Computed values

## bond-breaking step SiH(CH<sub>3</sub>)<sub>3</sub>* → Si(CH<sub>3</sub>)<sub>3</sub>* + H* on oxygen-precovered ruthenium (0001), 9.8 O nm⁻², slab cell with a surface area of 1.02 nm²
RPBE//rev-vdW-DF2 results
E<sub>a</sub> from the adsorbed reactant: 0.55 eV

## RhCl3* → RhCl2* + Cl* on Rh(111) already carrying 23.8 × 10¹⁴ B adatoms/cm², 1.01 nm² cell
r2SCAN+rVV10//rev-vdW-DF2 results
remark: the same calculation in rev-vdW-DF2 missed its lab check on clean surfaces' barriers; the surface itself rearranges; the layer rearranges into a lower form than its reference; an adsorbed state may be short-lived; it may split as it lands; the layer has a lower arrangement that the search missed; the saddle has no imaginary mode on a rigid slab; counts from the reactant's rearranged layer; the saddle is mainly another motion than the bond's breaking; the slab's lower magnetic state isn't used
E<sub>a</sub> from the adsorbed reactant: 0.02 eV